First-principles data

L12 Al3Sc in Pm-3m was studied in LAK (remark: not checked against measurements), where its specific Sharvin conductance, (001) plane equals 0.580 ×10¹⁵ S/m², its specific Sharvin conductance, (110) plane equals 0.570 ×10¹⁵ S/m², its specific Sharvin conductance, (111) plane equals 0.545 ×10¹⁵ S/m² and its orientation-averaged ballistic conductance per unit area equals 0.568 ×10¹⁵ S/m².
Within RPBE, H at the coincidence interface of Rh(111) with N-terminated WC-type TaN(0001) (one solute atom per 1.00 nm², matched at 16:13 surface cells, rotated by 13.9°, TaN strained by 1.5% and 1.5%) (remark: the same calculation in r2SCAN missed its lab check; an idealized interface, with no sites tried inside the TaN; the fracture surfaces are metastable) is found to have a Rice-Wang embrittlement energy per solute atom, signed negative for embrittlers and positive for cohesion enhancers, solute ending up on the TaN fracture surface of -1.11 eV.
A C atom (in C8H20HfN2; bonded to 2 H, N and C; one of 4 alike) of the adsorbed product of the step O-H* + O-Hf(NEt2)3* → (O)2Hf(NEt2)2* + HNEt2 (earlier: Hf(NEt2)4 binds at O-H and loses NEt2 as HNEt2) on a-SiO$_{2}$ (4.1 OH/nm²) (surface coverage 0.69 nm⁻²) was studied in PBEsol ΔSCF on r²SCAN+rVV10 geometries (remark: not checked against measurements; one small patch, and a learned potential made the glass; the surface is metastable, as it has a lower form; the product may have lower forms), where its core-level C 1s binding-energy shift (relative to C bonded to 2 H, N and C in gaseous Hf(NEt2)4) equals -0.07 eV.
HBr* → Br* + H* on Al-terminated Al$_{3}$Ti(110) was studied in r²SCAN+rVV10//rev-vdW-DF2 (remark: not checked against measurements), where its ΔE of reaction with adsorbates at infinite separation equals -1.51 eV.
Within transition-state theory on rev-vdW-DF2//r²SCAN+rVV10, the reaction [C4H7O]* + Hf(NMe2)4 → NMe2* + [C4H7O]Hf(NMe2)3* (Hf(NMe2)4 = tetrakis(dimethylamido)hafnium) at a full inhibitor layer of butanal (bound by butanal → C4H7O* + ½ H2; 3.8 per nm²) on bare Ru(0001) slab (lateral cell area 1.57 nm², under 10 Pa of gas) (remark: not checked against measurements; from a constrained structure, not a true saddle; with estimated vibrations) is found to have a decadic logarithm of the rate coefficient in s⁻¹ for reaction out of the adsorbed state at 250 °C of -5.0.
restructured a-Si$_{3}$N$_{4}$ with NH$_{2}$ and NH groups after adsorption of 6.9 HF molecules per nm² (cell area 1.16 nm²) was studied in HSE06//r²SCAN+rVV10 (remark: a rebuilt layer, which a real surface needn't reach; one patch of a glass that a learned potential made), where its vacuum level offset between the modified and unmodified surfaces (modified minus unmodified), referenced to the bulk-like region of the slab equals 0.54 eV.
The reaction H2(g) + Cl* → H* + HCl(g) (exchange with a surface group; the two bonds swap partners) at a surface Si atom on otherwise H-covered (11$\bar{2}$0) surface of 4H-SiC (H bonded to a neighbouring C, A = 1.07 nm² per cell) was studied in r²SCAN+rVV10 (remark: not checked against measurements), where its ΔE$_{ads}$ before reaction (negative if bound) equals -0.05 eV, its net reaction energy including product desorption, from separated reactants to separated products equals 1.01 eV, its energy of reaction from isolated reactants to adsorbed products, before any product desorbs equals 0.83 eV and its desorption energy of the gaseous product equals 0.18 eV.
An interstitial zirconium atom in HfO$_{2}$ (hafnium dioxide) in Pca2$_{1}$, No. 29 (in the lowest-lying minimum on its diffusion path) was studied in r²SCAN (remark: depends on the cell's size; a rival form or path lies close; not checked against measurements), where its lowest of the three principal elastic dipole components, charge +4, Fermi level pinned to the VBM (positive = lattice dilation) equals 29.3 eV, its middle principal elastic dipole moment at charge +4, Fermi level at VBM (sign convention: positive expands the crystal) equals 38.1 eV and its largest eigenvalue of the defect force-dipole tensor at charge +4, with the Fermi level at the valence band edge (positive when the defect expands the lattice) equals 54.6 eV.
a near-interface Si dangling bond with two C and one N back-bonds at nitrided SiO$_{2}$ on 4H-SiC(11$\bar{2}$0) (0.6 Å into the 4H-SiC from interface 1, total charge 0, reaction: Si• + H2O → Si-OH + H) was studied in r²SCAN + transition-state theory with a kT/h prefactor (remark: one path at one site in one model; an end point may not be fully relaxed; more than one step, with one saddle converged; not checked against measurements), where its log₁₀ of the forward reaction rate (s⁻¹) including zero-point energy at 125 °C equals 4.6 and its log₁₀ of the forward reaction rate (s⁻¹) including zero-point energy at 400 °C equals 8.2.
Within rev-vdW-DF2, CH$_{2}$C(C)OH on the (111) surface of copper (remark: this method missed its lab check) is found to have a formation energy referenced to gas-phase CH$_{4}$, H$_{2}$O and H$_{2}$ of 5.13 eV.
Within PBE0-D3(BJ)//ωB97X-D3(BJ), the gas-phase dissociation SiH2I2 → SiH2I + I (remark: not checked against measurements) is found to have a ΔE$_{diss}$(0 K) of 3.04 eV.
Within binary-encounter-Bethe (BEB) theory on Hartree-Fock orbitals with an ωB97M-V threshold, gaseous SiMe3(OiPr) (name: isopropoxytrimethylsilane) (remark: not checked against measurements) is found to have a total electron ionization cross section at 70 eV of 20.8 Å², a total electron ionization cross section at 100 eV of 20.4 Å², a total electron ionization cross section at 200 eV of 16.2 Å², a total electron ionization cross section at 500 eV of 9.52 Å² and a total electron ionization cross section at 1000 eV of 5.77 Å².